Calculated properties

| Crystal | Symmetry | Case | Method | Remark | Result | experimental value |
|---|---|---|---|---|---|---|
| PbSrBr4 | P4/nmm, tetragonal | at a pressure of 8 GPa | rev-vdW-DF2 | - | average volume per atom 25 Å3/atom | - |
| AlTa4Te8 | F-43m, cubic | - | SevenNet-l3i5 (machine-learned potential) | - | average volume per atom 27 Å3/atom | - |
| Ag4InBi | P-6m2 | at 8 GPa | GGA-PBE | - | length of lattice vector a 4.815 Å; lattice constant c 5.863 Å; density 10.65 g/cm³; mean nearest-neighbor separation 2.794 Å | - |
| MoWSe2Te2 | P-6m2, hexagonal | +2.25% strain applied along the [1-100] axis | optB88-vdW | - | conduction-band effective mass 0.49 m0 | - |
| In2ClBr | P4/mmm, tetragonal | - | WC | - | average volume per atom 28 Å3/atom | - |
| zinc-blende SiGe | - | biaxially strained by +1.6% in the (001) plane, cell otherwise fixed | GGA-PBEsol | - | elastic strain energy 6.004 meV per atom; mean in-plane normal stress in the tension-positive convention 2.837 GPa | - |
| Hf3Sb2S3 | P-62m, hexagonal | - | GGA-PBEsol | - | average volume per atom 22 Å3/atom | - |
| Mo2SSe3 | P-3m1, trigonal | P-3m1 atomic arrangement with 5% mixed pairs | PBE+D3(BJ) | - | density 6.675 g/cm³; mean nearest-neighbor separation 2.486 Å; length of lattice vector a 3.244 Å; lattice constant c 25.16 Å | - |
| RuZrSr2O6 | C2/m, monoclinic | +0.75% strain applied along the [100] axis | GGA-PBEsol | - | magnetization M 0.2 μB per atom | - |
| HfZrN2 | P4/mmm | - | PET-OMAD-S (machine-learned potential) | - | lowest zone-center optical phonon frequency (negative if imaginary) 172.0 cm⁻¹ | - |
| InAgO | Cmme | at 9 GPa | GGA-PBEsol | - | density of states N(E) averaged over approximately E_F ± 0.2 eV 0.109 states/eV per atom | - |
| LaAgO3 | R-3c | started as R3c | revPBE | - | average volume per atom 14 Å3/atom | - |
| zirconium titanate | Cm, monoclinic | - | GGA-PBEsol | - | hole conductivity effective mass (directional harmonic mean) 1.677 m0 | - |
| AlScLa2O6 | C2/m, monoclinic | biaxial ε_∥ = +1.5%, (100) plane | MACE-MPA-0 (machine-learned potential) | - | elastic strain energy 5.722 meV per atom; mean in-plane normal stress in the tension-positive convention 4.892 GPa | - |
| PbZrO3 | Amm2 | - | GGA-PBEsol | - | E_f -2.6 eV per atom | - |
| Ti2ZrHfS8 | P3m1, trigonal | biaxial ε_∥ = +1.5%, (0001) plane | LDA | - | computed band gap E_g 0.0 eV | - |
| AlB3N4 | Amm2, orthorhombic | at a pressure of 1 GPa | GFN1-xTB (tight binding) | doubtful: it relaxed to a cell whose proportions differ from the given one's by over 8% | hole conductivity effective mass (directional harmonic mean) 1.420 m0 | - |
| Ni2Ir2SiGe3 | Pm, monoclinic | at a pressure of 16 GPa | AM05 | - | average volume per atom 13 Å3/atom | - |
| VTaO5 | Pm, monoclinic | - | LDA | - | computed band gap E_g 0.7 eV | - |
| iridium(IV) sulfide | Pnma, orthorhombic | - | rev-vdW-DF2 | - | computed band gap E_g 0.5 eV | optical gap 0.9 eV (298 K) |
| Ti2Hf3N5 | R-3m, rhombohedral | biaxial ε_∥ = -1.6%, (0001) plane | MACE-MPA-0 (machine-learned potential) | - | elastic strain energy 8.207 meV per atom; mean in-plane normal stress in the tension-positive convention -7.651 GPa | - |
| WSO6 | P4mm, tetragonal | - | revTPSS | - | computed band gap E_g 1.4 eV | - |
| GeSc2S2Te2 | R3m, rhombohedral | - | LDA | - | density of states N(E) averaged over approximately E_F ± 0.2 eV 0.861 states/eV per atom | - |
| chalcopyrite silver aluminum disulfide | I-42d, tetragonal | - | PBE+D3(BJ) | - | E_f -0.8 eV per atom | - |
| alpha-quartz SiO2 | P3221 | - | GLLB-SC | doubtful | hole conductivity effective mass (directional harmonic mean) 3.637 m0 | - |
| TiZrSeS3O2 | - | nanosheet, ε_biax = +4% in plane | RPBE | doubtful | CBM depth below vacuum 4.6 eV | - |
| Hf4Ni4Si7 | I4/mmm | - | GGA-PBE | - | magnetization M 0.0 μB per atom | - |
| ZnMgNBr | R3m, rhombohedral | - | RPBE+D3 | doubtful | hole conductivity effective mass (directional harmonic mean) 0.625 m0 | - |
| ZrSn2S5Se | P3m1, trigonal | constrained to the Sn2PtS5Se lattice | GLLB-SC | - | hole conductivity effective mass (directional harmonic mean) 4.729 m0 | - |
| CuPt-ordered InGaP2 | R3m | +1% uniaxial strain along [0001] | PW91 | - | conduction-band effective mass 0.05 m0 | InGaP2 (partially ordered, R3m): electron mass 0.08 m_e (film, from linear shift of interface free-electron to acceptor line in GaAs/InGaP2 heterostructure, magneto-photoluminescence) |
| W3Ta3N4 | P4mm, tetragonal | +2.25% strain applied along the [001] axis | GGA-PBEsol | - | density of states N(E) averaged over approximately E_F ± 0.2 eV 0.269 states/eV per atom; σ (uniaxial, tension positive) 9.793 GPa | - |
| Pt4GeSi3 | Pm | +2.4% biaxial strain in the (100) plane, other dimensions held | LDA | - | density of states N(E) averaged over approximately E_F ± 0.2 eV 0.279 states/eV per atom | - |